First-principles data

Task: estimate the r2SCAN on HSE06 geometries result for a Ti interstitial defect in diamond cubic Si [#227] (charge +2, spin 1, about C3v symmetry, nucleus: Si with 4 Si at 2.34 to 2.36 Å, 4.82 Å from the atom with the most spin, mean of 3 alike) (remark: the isotropic part lacks core polarization).
Answer: ²⁹Si a_iso -12.2 MHz and axial spin-dipolar term b of the ²⁹Si A-tensor (A∥ = a_iso + 2b) -0.61 MHz